Simulation summary

triclinic CsHO6P2 (P-1) by r²SCAN → quadrupole coupling size (H) 0.113 MHz, highest NQR line (H) 0.089 MHz
orthorhombic CuEuIn4 (Cmcm) by r²SCAN → computed band gap 0.00 eV
LaAuPb (P63/mmc) by r²SCAN → unscreened plasma energy of free electrons 2.00 eV, least unscreened plasma energy over polarisations 1.19 eV, lowest plasmon 10.97 eV, plasmonic quality −ε1/ε2 at 633 nm 0.00, sunlight absorbed by an opaque piece 45 %, daylight through a 10 nm film 27 %
orthorhombic CoFe4 (Fmmm) by r²SCAN → interband ε2 (3 eV) 15, interband ε2 (5 eV) 5.8
monoclinic Ag8Ga3 (C2/m) by r²SCAN → mean Bader basin volume (Ag) 17.6 Å³, mean Bader basin volume (Ga) 14.9 Å³
monoclinic O12P4Sb (C2/c) by r²SCAN → formation energy -2.00 eV/atom
rhombohedral Ce5Gd2O13 (R3m) by r²SCAN → distance to the next valence band of its spin 0.00 eV
Cs2SrV4O12 (P4/mmm) by r²SCAN → elastic constant (C11) 98.3 GPa, elastic constant (C12) 33.3 GPa, elastic constant (C13) 33.4 GPa, elastic constant (C33) 81.4 GPa, elastic constant (C44) 22.4 GPa, elastic constant (C66) 21.9 GPa
tetragonal BaPd2Y (P4/mmm) by r²SCAN → states at the Fermi level 0.45 per eV per atom
tetragonal NiO4Sb (I41md) by HSE → sizes of the largest moments within atomic spheres (Ni) 1.19 μB, sizes of the largest moments within atomic spheres (O) 0.12 μB
triclinic C2H5Cd2N5O8S2 (P-1) by r²SCAN+rVV10 → computed band gap 3.14 eV
Ca3Ni6Ge2 (Im-3m) by r²SCAN → volume 15.8 Å³/atom